Simulation summary

With PBE, we obtain for the (110) surface of MoSi2-type Au2Al [I4/mmm] (9.4 Å film) an electronic density of states near the Fermi level (within about 0.2 eV) of 0.249 states/eV per atom.
With PBE, we obtain for the (110) surface of B2 TiRu [Pm-3m] (6.5 Å film) an E_vac − EF of 4.57 eV.
Calculations on the rocksalt yttrium nitride (1 1 0) surface (d_slab = 8.6 Å) with revPBE (remark: doubtful: it includes the strain energy of another functional's geometry) yield a surface energy σ of 2.15 J/m2.
Calculations on the GeSi3 (1 0 0) surface [Pmn21] (H-terminated 7.8 Å slab) with HSE06@PBE yield an electron affinity χ of 3.17 eV.
With PBE, we obtain for the Y2TeO6 (10-11) surface [R-3] (d_slab = 4.9 Å) (remark: doubtful: it includes the strain energy of another functional's geometry) a surface energy σ of 0.72 J/m2.
Calculations on Sn substituting for Ge in a sheet of Al2PbGeI2 (1 in 4) with LDA (remark: doubtful: it includes the strain energy of another functional's geometry) yield a substitution energy E_sub of 0.10 eV.
With PBE, we obtain for Zr3GeSi2N8 [Pm] a ρ of 4.295 g cm⁻³, an average nearest-neighbor distance ⟨dNN⟩ of 1.862 angstrom, a unit-cell edge length a of 8.302 angstrom, a b of 3.215 angstrom, a c-axis lattice parameter of 8.310 angstrom and a conventional-cell β of 116.3 degrees.
Calculations on the (110) surface of MgZnO2 [P4/mmm] (8.5 Å film) with PBE+D3 yield an electron affinity χ of 3.29 eV.
With r2SCAN+rVV10, we obtain for Na2CoGaO4 [C2/m] a ΔEf of -1.86 eV per atom.
Calculations on Ge2BiSb3Te5Se3 [Cm] with PBEsol yield a ΔEf of -0.08 eV per atom.
Calculations on the cubic boron phosphide (1 1 0) surface (d_slab = 11.2 Å) with PBEsol yield a surface energy σ of 2.19 J/m2.
Calculations on the SnSiGe2 (0 0 1) surface [C2/m] (H-terminated 7.1 Å slab) with MACE-MPA-0 (machine-learned potential) yield a surface energy referenced to the bulk and molecular H2 of 0.357 J/m2.
Calculations on TiWSi4 [F222] with PET-OMat-S (machine-learned potential) (remark: without LO-TO splitting) yield a highest-frequency Γ mode without LO–TO splitting of 444 cm^-1.
With PBE, we obtain for CdZnTe2 [P3m1] a V/N of 32.5 Å^3/atom.
Calculations on the GeSiO4 (1 1 0) surface [C2221] (d_slab = 15.2 Å) with PBE yield an average nearest-neighbor distance ⟨dNN⟩ of 1.653 angstrom, a z_max − z_min of the slab's atomic positions of 14.10 angstrom and a minimum atomic pair distance r_min of 1.610 angstrom.
With vdW-DF-C09, we obtain for the neutral aluminum vacancy in fluorite-type Al2Cu (supercell size: 24 atoms) an electronic density of states near the Fermi level (within about 0.4 eV) of 0.334 states/eV per atom.